DFT results

crystal & symmetry & system & method & remark & conduction-band effective mass [m_e] \\
\hline
Mg₈Hg₄TeS₇Se₄ & P3m1 & - & DFT-r2SCAN & - & 0.14 \\
ordered In₀.₅Al₀.₁₂₅Ga₀.₃₇₅S₀.₇₅Se₀.₂₅ & - & 2D sheet & DFT-PBEsol & - & 0.24 \\
Cs2PtBi2 & Cmcm & - & DFT-r2SCAN & - & 0.27 \\
WSSe & Pmma & 2D sheet, 2 layers & HSE06+D3(BJ) & - & 0.39 \\
BaSrSbCl & R3m & - & DFT-r2SCAN & doubtful & 0.45 \\
PdPtF8 & Imm2 & - & BLYP & - & 3.09 \\
NbYN₂O & Pmc2₁ & - & LAK & doubtful & 1.19 \\
ordered GeS₀.₂₅Se₀.₇₅ & Cmc2₁ & 2D sheet, 2 layers & DFT (LDA) & - & 0.23 \\
ordered IrBiTe₀.₅S₀.₅ & P2₁ & - & DFT-r2SCAN & - & 0.33 \\
SnZrBr6 & C2/m & sheet, 1 layer & GLLB-SC & - & 0.81 \\
W₃Se₅Te & Cm & - & GFN1-xTB (tight binding) & doubtful: it relaxed to a cell whose proportions differ from the given one's by over 8% & 0.53 \\
PdLi₂Br₆ & P3̄1m & - & r2SCAN+D3(BJ) & - & 2.04 \\
Zn₃TeSe₂ & I2₁2₁2₁ & - & DFT-PBEsol & - & 0.06 \\
Po₂Bi₂S & R3̄m & 2D sheet, 1 layer & SG4 & - & 0.05 \\
GaZn₂PN₄ & I4̄ & - & vdW-DF2 & - & 0.30 \\
MnRhCl6 & C2 & sheet, 1 layer & rev-vdW-DF2 & doubtful: the gap is so narrow that the bands may be inverted & 5.74 \\